Computed values

| compound | symmetry | system | functional | remark | result |
|---|---|---|---|---|---|
| GaAl7N8 | Cm | Pt on Al's site, an ordered alloy, on the 2a site with 4 N neighbours at a mean 1.90 Å, in the growth that favours it most, with chemical potentials relative to the elements of -1.36 eV for Pt and -2.23 eV for Al | r²SCAN with HSE06 band edges | not checked against measurements | E_f(q = +2, EF = E_VBM) 4.55 eV; E_f(q = +1, EF = E_VBM) 5.26 eV; E_f(q = 0, EF = E_VBM) 6.91 eV; E_f(q = -1, EF = E_VBM) 9.83 eV; E_f(q = -2, EF = E_VBM) 13.50 eV; ΔHf (EF = E_VBM + Eg/2) 6.91 eV |
| wurtzite gallium mononitride | P63mc, no. 186 | interstitial fluorine atom next to a gallium-site vacancy (F_i–V_Ga), charge -1, spin 1/2, about C1 symmetry, nucleus: Ga with 4 N at 1.92 to 1.96 Å, 1.92 Å from the atom with the most spin | PBEsol on HSE06 geometries | the isotropic part lacks core polarization | A_iso(⁶⁹Ga) -77.1 MHz; anisotropic part (A∥ − a_iso)/2 of the ⁶⁹Ga hyperfine interaction 1.19 MHz |
| TiN(111), with a full layer of O in the places of the next N, after adsorbing 12.9 Cl per nm² | - | reaction 1/2 Cl2(g) → Cl(surface), A = 0.93 nm² per surface cell | RPBE//r²SCAN+rVV10 | not checked against measurements; a rebuilt layer, which a real surface needn't reach | mean energy change of the reaction on going from zero to this coverage -1.09 eV; mean reaction energy between 9.7 nm⁻² and this coverage -0.97 eV |
| elementary step RuHCl(CO)3* + H* → RuCl(CO)3* + H2* on Ru(0001) | - | - | r²SCAN+rVV10//rev-vdW-DF2 | this method puts whole depositions too far uphill; a ligand is bound by another atom than usual | ΔE_rxn (species adsorbed separately) 0.16 eV |
| CO* dissociation to C* and O* on Mo5Si3(110) terminated by Si | - | - | optB88-vdW//rev-vdW-DF2 | not checked against measurements | ΔE_rxn (species adsorbed separately) -0.19 eV |
| aqueous equilibrium [Ni(H2O)6]²⁺ + C2H4O7P2⁴⁻ ⇌ [Ni(C2H4O7P2)(H2O)4]²⁻ + 2 H2O | - | ligand, in any protonation state: 1-hydroxyethane-1,1-diphosphonate | ωB97M-V/C-PCM//B3LYP-D4 with no outer waters | the same calculation in ωB97M-V/SMD missed its lab check | log10 K_assoc at T = 25 °C 45.1 |
| aqueous cleavage of the Si-O bond of Si(OSi(OH)3)2(OH)-OSi(OH)3 (a cluster model of SiO2) by HF | - | microsolvated by 3 extra waters, 1 mol/L etchant, associative route | ωB97M-V/C-PCM//B3LYP-D4 | this method missed its lab check | Gibbs free energy of the reactant complex relative to the separated reactants at 25 °C 17.2 kJ mol⁻¹; activation free energy ΔG‡ from the isolated reactants to TS1 at 25 °C (H transfer with formation of the Si-F bond) 67.3 kJ mol⁻¹; free energy ΔG of the reaction intermediate referenced to infinitely separated reactants (adduct, 25 °C) 62.4 kJ mol⁻¹; relative free energy of the product complex (PC) at 25 °C, with the sum of the isolated reactants set to zero 10.9 kJ mol⁻¹ |
| removal of one chlorine atom from an isolated AlOCl2 molecule to leave AlOCl | - | - | ωB97M-V//ωB97X-D3(BJ) | not checked against measurements | bond dissociation energy (BDE) at 0 K 3.32 eV |
| HfO2 | P42/nmc | C on O's site | r²SCAN with HSE06 band edges | an unsure finite-size correction | no-phonon line energy for hole trapping by the defect in charge state +5 3.67 eV; dFC (hole capture, initial charge state +5) 2.46 eV; average vibrational quantum for hole capture by a center of charge +5 75 meV; lower-bound Huang-Rhys factor for capture of a hole by the defect with charge +5 33.0; classical hole capture barrier (q = +5) 0.15 eV; free-to-bound emission linewidth at 300 K (hole capture in charge state +5) 1.07 eV |
| gaseous Nb(OMe)2 | - | name: dimethoxoniobium | ωB97X-D3(BJ) | - | distance between the central Nb atom and a coordinating O atom 1.890 angstrom; angle subtended at Nb by two O atoms 180 ° |
| the gas-phase reaction HfI4 + Si(OOH)(OSiH3)3 → Hf(OOSi(OSiH3)3)I3 + HI | - | second reactant: a molecular model of a hydroperoxide; surface modeled: silica | ωB97X-D3(BJ) | the new group bends back onto the metal, which a surface may not allow | entropy of reaction at 298 K and 1 bar -66.7 J/(mol K); ΣZPE(products) − ΣZPE(reactants) -11.6 kJ mol⁻¹ |
| low-density amorphous InGaZnO4 (5.24 g/cm³) | - | O atom (neighbours Ga at 1.85 Å (which has 4 O), Zn at 1.94 Å (4 O), In at 2.15 Å (4 O); 2.47 Å from the defect) at an O vacancy (charge +2; the missing O was bonded to 1 In, 1 Ga and 1 Zn; nearest metals In at 2.3 Å, Zn at 2.4 Å, Ga at 2.8 Å, In at 3.1 Å and Ga at 3.4 Å), 1 eV broadening applied, energy calibrant: measured ZnO peak | r²SCAN with a full core hole | not checked against measurements; a learned potential made the glass | O K-edge σ_abs at peak 1 of 3 1.03 Mb; cross section at the 2nd of 3 maxima in the O K-edge NEXAFS 0.88 Mb; oxygen K-edge X-ray absorption cross section at peak 3 of 3 0.44 Mb |
| gaseous MoO(OH)⁺ | - | triplet, cation of: hydroxooxomolybdenum | ωB97X-D3(BJ) | - | shortest centre–ligand Mo–O bond distance 1.622 angstrom; maximum centre-to-ligand Mo–O distance 1.837 angstrom; angle subtended at Mo by two O atoms 133 ° |
| gaseous SiMe3F | - | name: fluorotrimethylsilane | binary-encounter-Bethe (BEB) theory on Hartree-Fock orbitals with an ωB97M-V threshold | not checked against measurements | electron-impact TICS at 100 eV 12.1 Å²; electron-impact TICS at 200 eV 9.77 Å²; electron-impact TICS at 500 eV 5.79 Å²; electron-impact TICS at 1000 eV 3.52 Å² |
| fluorinated α-Al2O3(0001) with 15.3 F/nm² | - | reaction Al(Me2amd)* + 2 F* → Al vacancy + AlF2(Me2amd)(g) (Me2amd = N,N'-dimethylacetamidinate) at a top Al atom (originally bonded to 3 O and 3 F), A = 1.37 nm² per surface cell | RPBE//r²SCAN+rVV10 | not checked against measurements | etch product desorption energy 0.44 eV |
| gas-phase dissociative ionization e⁻ + GaMe(NiPr2) → GaMe⁺ + NiPr2 + 2 e⁻ | - | - | PBE0-D3(BJ)//ωB97X-D3(BJ) | not checked against measurements | thermochemical threshold at 0 K 9.19 eV |
| polar Pca2_1 Hf0.5Zr0.5O2(001) slab between the (110) faces of two tungsten electrodes shorted together | - | 8 cation planes thick, ordered alloy, bcc W strained to fit the film, abrupt single-domain model, polarization counted from cubic fluorite, with 1/2 O added for each outermost cation at its top interface, at the bottom electrode | RPBE on r²SCAN+rVV10 geometries | the same calculation in r2SCAN+rVV10 missed its lab check; includes any change in the interface's bonding | change in electron barrier height on polarisation reversal (pointing away from the electrode minus towards it) -0.33 eV |
| reaction acac* → CH3C(CH)O* + CH3CO* on Al/Rh-terminated RhAl(110) | - | acac: acetylacetonate | rev-vdW-DF2 | - | r‡(C–C), breaking bond 2.08 angstrom; magnitude of the imaginary vibrational wavenumber at the saddle point, slab kept rigid 165 cm⁻¹; net Bader charge of the adsorbate at the transition state -1.60 e; ΔZPE‡ (forward) -0.05 eV |
| clean W(110) | - | reaction Hf(MeCp)2Me(OMe) → C14H19HfO* + H* (by C-H scission; Hf(MeCp)2Me(OMe) = methoxo(methyl)bis(methylcyclopentadienyl)hafnium) at a full inhibitor layer of acetylacetone (enol) (bound by Hacac → C5H7O2* + ½ H2; 2.7 per nm²), surface cell area 1.48 nm², p = 10 Pa | transition-state theory on rev-vdW-DF2//r²SCAN+rVV10 | not checked against measurements; an unconfirmed saddle; assumes that the H is carried off; with estimated vibrations | base-10 logarithm of the per-site net rate in s⁻¹ at 150 °C, assuming no competing reactions -16.0; base-10 logarithm of the per-site net rate in s⁻¹ at 250 °C, assuming no competing reactions -13.8; base-10 logarithm of the per-site net rate in s⁻¹ at 350 °C, assuming no competing reactions -12.2 |
| monoclinic (P21/c) Hf0.5Zr0.5O2 with Ba on 3.12% of the cation sites and compensating vacancies on 1.56% of the O sites | - | clamped to the polar phase's (001) plane at -1% biaxial strain, in its own lowest orientation, one quasi-random Zr16Hf15BaO63 cell | PBEsol | not checked against measurements | calculated band gap Eg (counting any defect levels) 3.74 eV |
| amorphous In-Ga-Zn oxide (In:Ga:Zn = 1:1:2) | - | metal atom (of those within 4 Å) whose 1s level changes most at an O vacancy (charge +2) | HSE06 ΔSCF on r²SCAN geometries | not checked against measurements; a learned potential made the glass; without the cell's charged background, about 0.2 eV higher per unit of positive charge; some sites aren't minima in HSE06; most sites include a lasting rearrangement of the glass | average Ga 2p binding energy shift for 4 sites occupied by Ga, with respect to the Ga average in the defect-free film 0.57 eV; minimum Ga 2p core-level binding-energy shift over 4 Ga sites (relative to the Ga mean in the defect-free film) 0.29 eV; Ga 2p BE shift vs. the defect-free film's Ga mean (highest of 4 sites occupied by Ga) 1.15 eV |
| the gas-phase reaction HMe-amd → CH3NC(CH3)NCH2 + H2 | - | HMe-amd: N,N'-dimethylacetamidine | CCSD(T)//PBE0-D3(BJ) | not checked against measurements | ΔH_rxn at 298 K 128.9 kJ mol⁻¹ |
| reaction of adsorbed cyclo[C(CH2)CHCHCHCHCH] with adsorbed O to adsorbed cyclo[C(CH)CHCHCHCHCH] and OH on Mo(110) | - | - | RPBE//rev-vdW-DF2 | not checked against measurements | ΔE_rxn (species adsorbed separately) 1.05 eV |
| Cu4CsS3 | P4/mmm, no. 123 | relaxed using the r2SCAN functional | PBEsol + Boltzmann transport with a constant mean free path | not checked against measurements | three-axis average of the transverse orbital MR at a field-mean free path product of 100 T nm 1.4 %; three-axis average of the transverse orbital MR at a field-mean free path product of 1000 T nm 46 %; longitudinal orbital magnetoresistance Δρ/ρ at Bℓ = 100 T nm, averaged over three axes 0.41 %; longitudinal orbital magnetoresistance Δρ/ρ at Bℓ = 1000 T nm, averaged over three axes 6.6 % |